First-principles data

tetragonal La3N5O2Ta2 (I4/mmm, tetragonal)
functional: MACE-MPA-0 (machine-learned potential)
B0: 182 GPa

hexagonal intermetallic VRuGa (P63/mmc, hexagonal), on the lattice of VNiGa
functional: PBEsol
B0: 312 GPa

orthorhombic hafnium cobalt palladium germanide Hf2CoPd3Ge3 (Amm2, orthorhombic)
functional: SevenNet-l3i5 (machine-learned potential)
remark: doubtful: it relaxed to a cell whose proportions differ from the given one's by over 8%
B0: 153 GPa

orthorhombic barium copper oxide BaCu2O3 (Cmmm, orthorhombic)
functional: MACE-MPA-0 (machine-learned potential)
B0: 84 GPa